DFT results

crystal & space group & case & functional & lowest optical phonon at the zone centre (negative if imaginary) [cm⁻¹] \\
\hline
carbon dioxide-III & No. 64 & +2.25% biaxial strain in the (010) plane, other dimensions held & r²SCAN+D3(BJ) & 51.64 \\
silicon carbide (SiC) & No. 164 & - & DFT-r2SCAN & 166.8 \\